With PET-MAD-S 1.6 (machine-learned potential), we obtain for Hg6S5Se (P3m1) (remark: without LO-TO splitting) a top zone-centre optical mode of 275 cm⁻¹.

Calculations on cubic perovskite SrNbO3 (Pm-3m) (-1% uniaxial strain along [110]) with PBE (remark: without LO-TO splitting) yield a top zone-centre optical mode of 593 cm⁻¹.

Calculations on ordered Cd0.5Hg0.5Se (P3m1) with Stillinger-Weber (force field) (remark: without LO-TO splitting) yield a top zone-centre optical mode of 249 cm⁻¹.

With PBEsol, we obtain for AlB2-type NbB2 (P6/mmm) (biaxially strained by +1.2% in the (0001) plane) (remark: without LO-TO splitting) a top zone-centre optical mode of 758 cm⁻¹.